r2SCAN gives Sr3Mg2Ag2P4 (#164) an elastic modulus C13 of 28.87 GPa, an elastic modulus C33 of 94.52 GPa, an elastic modulus C44 of 39.96 GPa, a Poisson's ratio (Hill) of 0.219, a longitudinal wave velocity of the polycrystalline aggregate of 5.274 km s⁻¹ and an isotropic aggregate VS of 3.164 km s⁻¹.
vdW-DF-cx predicts that LiNbCl6 (#148) has an elastic modulus C13 of 11.83 GPa, an elastic modulus C33 of 46.47 GPa, an elastic modulus C44 of 15.48 GPa, a Poisson's ratio (Hill) of 0.222, a longitudinal wave velocity of the polycrystalline aggregate of 3.766 km s⁻¹ and an isotropic aggregate VS of 2.252 km s⁻¹.
r2SCAN gives Hf2PtNiSi2 (#160) an elastic modulus C13 of 108.5 GPa, an elastic modulus C33 of 297.1 GPa, an elastic modulus C44 of 81.08 GPa, a Poisson's ratio (Hill) of 0.291, a longitudinal wave velocity of the polycrystalline aggregate of 5.111 km s⁻¹ and an isotropic aggregate VS of 2.776 km s⁻¹.
PBEsol gives W2CoPt2Ni (P4mm) (on the lattice of Fe2CoPt2Ni) an elastic modulus C13 of 352.1 GPa, an elastic modulus C33 of 516.8 GPa, an elastic modulus C44 of 261.5 GPa, a highest spin magnetic moment among all atomic sites of 1.580 μ_B, a Poisson's ratio (Hill) of 0.314 and a longitudinal wave velocity of the polycrystalline aggregate of 5.839 km s⁻¹.
PBEsol gives CsPbSb (#186) an elastic modulus C13 of 12.82 GPa, an elastic modulus C33 of 30.76 GPa, an elastic modulus C44 of 12.73 GPa, a Poisson's ratio (Hill) of 0.273, a longitudinal wave velocity of the polycrystalline aggregate of 2.372 km s⁻¹ and an isotropic aggregate VS of 1.325 km s⁻¹.
rVV10 predicts that S (#139) has an elastic modulus C13 of 5.41 GPa, an elastic modulus C33 of 44.67 GPa, an elastic modulus C44 of 6.66 GPa and a Poisson's ratio (Hill) of 0.313. Experimentally, S (amorphous, glassy) has a Poisson's ratio of 0.379 (273 K).
r2SCAN predicts that Sc4ZrTaCo6 (#139) has an elastic modulus C13 of 65.15 GPa, an elastic modulus C33 of 224.1 GPa, an elastic modulus C44 of 68.65 GPa, a highest spin magnetic moment among all atomic sites of 1.256 μ_B, a Poisson's ratio (Hill) of 0.249 and a longitudinal wave velocity of the polycrystalline aggregate of 5.565 km s⁻¹.
PBEsol gives LaMgPS (#166) an elastic modulus C13 of 45.67 GPa, an elastic modulus C33 of 88.16 GPa, an elastic modulus C44 of 42.76 GPa, a Poisson's ratio (Hill) of 0.305, a longitudinal wave velocity of the polycrystalline aggregate of 5.107 km s⁻¹ and an isotropic aggregate VS of 2.702 km s⁻¹.
rev-vdW-DF2 predicts that PbAs2S4 (R-3m) has an elastic modulus C13 of 23.83 GPa, an elastic modulus C33 of 48.41 GPa, an elastic modulus C44 of 28.08 GPa and a Poisson's ratio (Hill) of 0.236.
PBEsol gives Mn2Co4AlSn (#166) (constrained to the Mn2Co4AlGe lattice) an elastic modulus C13 of 161.4 GPa, an elastic modulus C33 of 510.6 GPa, an elastic modulus C44 of 106.1 GPa, a highest spin magnetic moment among all atomic sites of 2.728 μ_B, a Poisson's ratio (Hill) of 0.310 and a longitudinal wave velocity of the polycrystalline aggregate of 6.935 km s⁻¹.
HSE06 predicts that CaYFe2O5 (#123) has an elastic modulus C13 of 71.68 GPa, an elastic modulus C33 of 186.4 GPa, an elastic modulus C44 of 37.44 GPa, a highest spin magnetic moment among all atomic sites of 3.924 μ_B, a Poisson's ratio (Hill) of 0.318 and a longitudinal wave velocity of the polycrystalline aggregate of 6.898 km s⁻¹.
r2SCAN gives Sc2YS (#166) an elastic modulus C13 of 31.22 GPa, an elastic modulus C33 of 135.3 GPa, an elastic modulus C44 of 17.35 GPa, a Poisson's ratio (Hill) of 0.307, a longitudinal wave velocity of the polycrystalline aggregate of 5.153 km s⁻¹ and an isotropic aggregate VS of 2.719 km s⁻¹.